Simulation summary

AgMgVF6 (space group Imma) by DFT (PBE) → average volume per atom 15.7 Å^3/atom